Simulation summary

Calculations on As substituting for Ga near the interface of Al₂O₃ with the cation-terminated In₀.₅Ga₀.₅As(001) surface (9.3 Å into the In0.5Ga0.5As from interface 2, the lower cation-terminated (001) face of In0.5Ga0.5As against Al2O3) with HISS (remark: one site in one model; shallow levels aren't counted) yield a stable charge with the Fermi level at the VBM of In0.5Ga0.5As of 2 e and a stable charge with the Fermi level at the CBM of In0.5Ga0.5As of 0.00 e.